First-principles data

We ran HSE06 hybrid DFT on Au2SnSr3 (space group P4/mmm, tetragonal) and found that its density of states within about 0.2 eV of the Fermi level is 0.492 states/eV per atom.

When Fe incorporated on the Cr sublattice (Fe_Cr) in BCr2 (space group I4/mcm, tetragonal) (1 out of 16) is calculated with DFT-LDA, the density of states within about 0.4 eV of the Fermi level is 0.833 states/eV per atom.

We ran HSE06+D3(BJ) on an isolated sheet of S2Sb4SeTe3 (space group Cm, monoclinic) (2-layer slab) and found that its theoretical band gap is 0.36 eV.

When the BiScSe(110) surface (space group P4/nmm, tetragonal) (d_slab = 10.8 Å) is calculated with DFT-LDA, the theoretical band gap is 0.00 eV.

When an isolated sheet of Mo2S10Ta2W (space group Cm, monoclinic) (2-layer slab) is calculated with r²SCAN+D3(BJ), the cleavage energy is 0.50 J/m2.

When BaO8Sn3Sr (space group Cm, monoclinic) is calculated with N12, the hole mass (harmonic mean over directions) is 2.821 m_e and the energy of mixing from Ba2Sn3O8 and Sr2Sn3O8 in the C2/m structure is 7.039 meV/atom.

When an isolated sheet of CoC4N2H8O4 (space group C2/m, monoclinic) (1-layer slab) is calculated with HISS, the electron affinity is 2.11 eV.

When an isolated sheet of GeO6Pd2 (space group C2/m, monoclinic) (1-layer slab) is calculated with HLE16, the theoretical smallest direct gap is 1.807 eV.

When Ta incorporated on the Pt sublattice (Ta_Pt) in NbPtS6Sn (space group P3m1, trigonal) (1 out of 4) is calculated with optB88-vdW, the density of states within about 0.4 eV of the Fermi level is 0.349 states/eV per atom.

We ran r²SCAN+rVV10 on Ni incorporated on the Pd sublattice (Ni_Pd) in L12 Pd3Sn (space group Pm-3m, cubic) (1 out of 24) and found that its substitution energy is 0.75 eV.

When the (11-20) surface of AuIn2Sn2Sb (space group R-3m) (10.8 Å film) is calculated with HSE06 hybrid DFT, the theoretical band gap is 0.00 eV.

When the KNa2P(010) surface (space group Pmmn, orthorhombic) (d_slab = 6.4 Å) is calculated with HSE06 hybrid DFT, the ionization energy is 2.93 eV.

We ran r²SCAN+rVV10 on Cd incorporated on the Ga sublattice (Cd_Ga) in hexagonal GaO3Y (space group P63cm, hexagonal) (1 out of 6) and found that its net spin moment of the cell is 1 μB and its largest spin moment on one atom is 0.190 μB.

We ran r²SCAN+D3(BJ) on Sb substituting for Se (next to 3 Hf) in Hf3ZrS4Se4 (space group P2/m) (1 in 8) and found that its lattice constant a is 6.432 Å, its lattice constant b is 3.666 Å, its lattice constant c is 12.32 Å, its mean distance from the doped site to its 3 nearest neighbours is 2.908 Å and its change in volume per atom is 0.585 %.

When Zr incorporated on the Y sublattice (Zr_Y) (next to 3 As and 3 Te) in As3SeTe4Y8 (space group R-3m, rhombohedral) (1 out of 16) is calculated with HSE06 hybrid DFT, the density of states within about 0.4 eV of the Fermi level is 0.330 states/eV per atom.

When Li3NaS4 (space group C222, orthorhombic) is calculated with BLYP, the hole mass (harmonic mean over directions) is 0.806 m_e.